ScAlPAs (Cc, No. 9)
functional: PBEsol
mean distance from the Sc site to its 4 nearest neighbours: 2.590 Å

Sc3Al5N8 (Cm, No. 8)
functional: PBEsol
mean distance from the Sc site to its 4 nearest neighbours: 2.063 Å

La3ScO6 (Pm, No. 6)
functional: r²SCAN
mean distance from the Sc site to its 4 nearest neighbours: 2.028 Å

InScBN3 (Cm, No. 8)
functional: PBEsol
mean distance from the Sc site to its 4 nearest neighbours: 2.070 Å

Sc3AlN4 (Pm, No. 6)
functional: PBE
mean distance from the Sc site to its 4 nearest neighbours: 2.140 Å